Computed values

ωB97M-V//ωB97X-D3(BJ) run on gas-phase dissociation GaMe(SMe)⁺ → GaMe⁺ + SMe (remark: not checked against measurements) finished: fragmentation energy at 0 K = 3.19 eV